First-principles data

Crystal & Symmetry & Case & Method & Result \\
\hline
Ba6PdAu & P-31c & 197Au Mössbauer spectrum & DFT-r2SCAN & quadrupole splitting (Au) 0.20 mm/s; field gradient Vzz (Au) 1.90 ×10²¹ V/m²; field gradient's asymmetry (Au) 0.00 \\
K$_3$LiAuO$_4$ & C2/c & 197Au nuclear gamma resonance (NGR) spectrum & DFT-r2SCAN & quadrupole splitting (Au) 4.37 mm/s; field gradient Vzz (Au) 41.0 ×10²¹ V/m²; field gradient's asymmetry (Au) 0.18 \\
Sc2NiAuC & P4/mmm & 197Au Mössbauer spectrum & DFT-r2SCAN & quadrupole splitting (Au) -0.80 mm/s; field gradient Vzz (Au) -7.54 ×10²¹ V/m²; field gradient's asymmetry (Au) 0.00 \\
Ba$_3$Tb$_2$IrO$_9$ & P-3m1 & 193Ir nuclear gamma resonance (NGR) spectrum & DFT-r2SCAN & quadrupole splitting (Ir) 0.22 mm/s; field gradient Vzz (Ir) 1.40 ×10²¹ V/m²; field gradient's asymmetry (Ir) 0.22 \\
Ca$_2$Ag$_3$Au$_2$ & C2/m & 197Au nuclear gamma resonance (NGR) spectrum & DFT-r2SCAN & quadrupole splitting (Au) -2.80 mm/s; field gradient Vzz (Au) -23.8 ×10²¹ V/m²; field gradient's asymmetry (Au) 0.83 \\
Mg$_2$AuSn & P4/mmm & 197Au nuclear gamma resonance (NGR) spectrum & DFT-r2SCAN & quadrupole splitting (Au) 1.03 mm/s; field gradient Vzz (Au) 9.68 ×10²¹ V/m²; field gradient's asymmetry (Au) 0.00 \\
Y$_8$IrIn$_3$ & P6$_3$mc & 193Ir nuclear gamma resonance (NGR) spectrum & DFT-r2SCAN & quadrupole splitting (Ir) 1.45 mm/s; field gradient Vzz (Ir) 9.38 ×10²¹ V/m²; field gradient's asymmetry (Ir) 0.00 \\
Li$_4$Au$_2$InAl & P-4m2 & 197Au nuclear gamma resonance (NGR) spectrum & DFT-r2SCAN & quadrupole splitting (Au) 0.42 mm/s; field gradient Vzz (Au) 3.64 ×10²¹ V/m²; field gradient's asymmetry (Au) 0.78 \\
BaIrCuGa$_2$ & P4/mmm & 193Ir nuclear gamma resonance (NGR) spectrum & DFT-r2SCAN & quadrupole splitting (Ir) -0.84 mm/s; field gradient Vzz (Ir) -5.42 ×10²¹ V/m²; field gradient's asymmetry (Ir) 0.00 \\
Y2RhIrSi2 & Pmc21 & 193Ir Mössbauer spectrum & DFT-r2SCAN & quadrupole splitting (Ir) 2.31 mm/s; field gradient Vzz (Ir) 14.0 ×10²¹ V/m²; field gradient's asymmetry (Ir) 0.67 \\
LaIrGeO & P4/nmm & 193Ir nuclear gamma resonance (NGR) spectrum & DFT-r2SCAN & quadrupole splitting (Ir) 2.63 mm/s; field gradient Vzz (Ir) 17.0 ×10²¹ V/m²; field gradient's asymmetry (Ir) 0.00 \\
YSc$_2$Au$_2$ & P4/mbm & 197Au nuclear gamma resonance (NGR) spectrum & DFT-r2SCAN & quadrupole splitting (Au) 2.63 mm/s; field gradient Vzz (Au) 21.8 ×10²¹ V/m²; field gradient's asymmetry (Au) 0.94 \\